Calculated properties

| compound | space group | case | theory | remark | C$_Q$(⁴⁷Ti) [MHz] | EFG asymmetry (V$_{xx}$ − V$_{yy}$)/V$_{zz}$ |
|---|---|---|---|---|---|---|
| monoclinic HfO$_2$ | #14 | titanium–yttrium complex (Ti$_{\mathrm{Hf}}$–Y$_{\mathrm{Hf}}$), charge 0, spin 1/2, about C1 symmetry, nucleus: Ti with 6 O at 1.84 to 2.15 Å, part of the defect, 2.79 Å from the atom with the most spin | HSE06 | not checked against measurements; a lower, rearranged state exists | -16.1 | 0.77 |